Simulation summary

- In0.6875Al0.3125P/InP on InP(001): HSE06+SOC conduction band lineup (InP measured from In0.6875Al0.3125P) -0.417 eV, valence band lineup (In0.6875Al0.3125P measured from InP) -0.034 eV, computed bandgap of In0.6875Al0.3125P 1.835 eV, computed bandgap of InP 1.384 eV